We ran DFT-r2SCAN on Al2Mg15Sr2 [R-3m] and found that its Sr 4d partial density of states at the Fermi level per eV per Sr atom is 0.78 and its Al 3p partial density of states at the Fermi level per eV per Al atom is 0.34.
When AlNb3N [Cmcm] is calculated with DFT-r2SCAN, the Nb 4d partial density of states at the Fermi level per eV per Nb atom is 0.70, the Al 3p partial density of states at the Fermi level per eV per Al atom is 0.12 and the N 2p partial density of states at the Fermi level per eV per N atom is 0.10.
We ran DFT-r2SCAN on MnRhCuAu [I-4m2] and found that its Mn 3d partial density of states at the Fermi level per eV per Mn atom is 0.38, its Rh 4d partial density of states at the Fermi level per eV per Rh atom is 0.89, its Cu 3d partial density of states at the Fermi level per eV per Cu atom is 0.18 and its Au 5d partial density of states at the Fermi level per eV per Au atom is 0.12.
When VPu3Li3S8 [R-3m] is calculated with DFT-r2SCAN, the Pu 6d partial density of states at the Fermi level per eV per Pu atom is 0.037, the Pu 5f partial density of states at the Fermi level per eV per Pu atom is 2.27, the V 3d partial density of states at the Fermi level per eV per V atom is 0.15 and the S 3p partial density of states at the Fermi level per eV per S atom is 0.023.
We ran r2SCAN+rVV10 on InGe6Te8 [R-3] and found that its In 5s partial density of states at the Fermi level per eV per In atom is 0.014, its In 5p partial density of states at the Fermi level per eV per In atom is 0.029, its Ge 4s partial density of states at the Fermi level per eV per Ge atom is 0.19, its Ge 4p partial density of states at the Fermi level per eV per Ge atom is 0.24, its Te 5s partial density of states at the Fermi level per eV per Te atom is 0.015 and its Te 5p partial density of states at the Fermi level per eV per Te atom is 0.57.
When MnBaSi [P4/nmm] is calculated with r2SCAN+rVV10, the Ba 5d partial density of states at the Fermi level per eV per Ba atom is 0.15, the Mn 3d partial density of states at the Fermi level per eV per Mn atom is 0.16 and the Si 3p partial density of states at the Fermi level per eV per Si atom is 0.15.
When Au4La [I4/mmm] is calculated with DFT-r2SCAN, the La 5d partial density of states at the Fermi level per eV per La atom is 0.54, the La 4f partial density of states at the Fermi level per eV per La atom is 0.079 and the Au 5d partial density of states at the Fermi level per eV per Au atom is 0.055.
We ran DFT-r2SCAN on Y2AgAl [P4/mmm] and found that its Y 4d partial density of states at the Fermi level per eV per Y atom is 1.05, its Ag 4d partial density of states at the Fermi level per eV per Ag atom is 0.11 and its Al 3p partial density of states at the Fermi level per eV per Al atom is 0.47.
We ran DFT-r2SCAN on Sn6PbCe2La [Cmmm] and found that its La 5d partial density of states at the Fermi level per eV per La atom is 0.27, its La 4f partial density of states at the Fermi level per eV per La atom is 0.15, its Ce 5d partial density of states at the Fermi level per eV per Ce atom is 0.41, its Ce 4f partial density of states at the Fermi level per eV per Ce atom is 0.68, its Pb 6s partial density of states at the Fermi level per eV per Pb atom is 0.044 and its Pb 6p partial density of states at the Fermi level per eV per Pb atom is 0.20.
We ran DFT-r2SCAN on LaMnFeSi2 [I-4m2] and found that its La 5d partial density of states at the Fermi level per eV per La atom is 0.19, its La 4f partial density of states at the Fermi level per eV per La atom is 0.032, its Mn 3d partial density of states at the Fermi level per eV per Mn atom is 0.21, its Fe 3d partial density of states at the Fermi level per eV per Fe atom is 0.31 and its Si 3p partial density of states at the Fermi level per eV per Si atom is 0.083.
We ran DFT-r2SCAN on Pd2Ge [I4/mmm] and found that its Pd 4d partial density of states at the Fermi level per eV per Pd atom is 0.17, its Ge 4s partial density of states at the Fermi level per eV per Ge atom is 0.049 and its Ge 4p partial density of states at the Fermi level per eV per Ge atom is 0.38.
When Ni9S8 [Fm-3m] is calculated with DFT-r2SCAN, the Ni 3d partial density of states at the Fermi level per eV per Ni atom is 0.83 and the S 3p partial density of states at the Fermi level per eV per S atom is 0.57.
When In3Y2La2 [Cmmm] is calculated with DFT-r2SCAN, the La 5d partial density of states at the Fermi level per eV per La atom is 0.93, the La 4f partial density of states at the Fermi level per eV per La atom is 0.079, the Y 4d partial density of states at the Fermi level per eV per Y atom is 0.53, the In 5s partial density of states at the Fermi level per eV per In atom is 0.034 and the In 5p partial density of states at the Fermi level per eV per In atom is 0.21.
When AlIrZr [Amm2] is calculated with DFT-r2SCAN, the Zr 4d partial density of states at the Fermi level per eV per Zr atom is 0.97, the Ir 5d partial density of states at the Fermi level per eV per Ir atom is 0.44 and the Al 3p partial density of states at the Fermi level per eV per Al atom is 0.25.
We ran DFT-r2SCAN on Sn2Ga4CoLa2 [I4/mmm] and found that its La 5d partial density of states at the Fermi level per eV per La atom is 0.44, its La 4f partial density of states at the Fermi level per eV per La atom is 0.12, its Co 3d partial density of states at the Fermi level per eV per Co atom is 0.81, its Ga 4s partial density of states at the Fermi level per eV per Ga atom is 0.058, its Ga 4p partial density of states at the Fermi level per eV per Ga atom is 0.20 and its Sn 5s partial density of states at the Fermi level per eV per Sn atom is 0.033.
We ran DFT-r2SCAN on Au6Sr2Si3 [P-62m] and found that its Sr 4d partial density of states at the Fermi level per eV per Sr atom is 0.45, its Au 5d partial density of states at the Fermi level per eV per Au atom is 0.13 and its Si 3p partial density of states at the Fermi level per eV per Si atom is 0.65.